Computed values

According to r2SCAN molecular dynamics, the recoil ejection of MoCl from the surface of surface obtained by adding 3.6 Cl atoms per nm² to bare Mo(110) (kick along the outward normal to the group MoCl as a whole with ligands that it shared with its neighbours, which has 10 Mo-Mo and 2 Cl-Mo bonds to the surface and whose Mo lies 1.92 Å below the highest atom, 0.84 nm² cell at 0 K, one trajectory after a recoil of 9.604 eV) has a magnetic moment within the MoCl's atomic spheres (at 146.63 fs) of 3.92 μB, a magnetic moment within the MoCl's atomic spheres (at 186.82 fs) of 3.93 μB and a magnetic moment within the MoCl's atomic spheres (at 235.14 fs) of 4.06 μB.